Computed values

Calculations on Zr2InN MAX phase (+1% biaxial strain in the (11-20) plane) with PET-OMAD-S (machine-learned potential) yield a strain energy of 2.357 meV/atom and an average in-plane stress (σxx + σyy)/2 (tensile > 0) of 2.270 GPa.

With DFT-PBEsol, we obtain for CdGa4P4S [R3m] a harmonic average of the effective mass of holes over crystal directions of 0.231 m_0, a G_VRH of 43.42 GPa, a Hill Young's modulus EH of 110.2 GPa, an elastic modulus C11 of 144.6 GPa and an elastic modulus C12 of 47.83 GPa.

With DFT (r2SCAN), we obtain for V-phase Sc2AlSi2 a basal-plane resistivity due to electron-phonon scattering at 300 K of 28.36 μΩ-cm, a phonon-limited electrical resistivity ρc at 300 K of 23.70 μΩ-cm, an electron-phonon mass enhancement parameter λ of 0.272 and an electron mean free path λ (300 K) of 8.981 nm.

With HSE06+D3(BJ), we obtain for ScPS4 (scandium thiophosphate) [P-1] a mean atomic volume of 20.7 Å³/atom.